| Compound | Symmetry | Functional | Remark | ΔE relative to R-3 [meV atom⁻¹] |
|---|---|---|---|---|
| paraelectric lithium niobate | R-3c | MACE-MPA-0 (machine-learned potential) | - | 19.34 |
| vanadium(III) oxyfluoride | P21/c | MACE-MPA-0 (machine-learned potential) | - | -39.82 |
| C | P43212 | rSCAN | doubtful: it includes the strain energy of another functional's geometry | 74.28 |
| beta-tin silicon | I41/amd | PET-MAD-S 1.6 (machine-learned potential) | - | 214.4 |
| orthorhombic cadmium metastannate | - | PBEsol | - | 15.60 |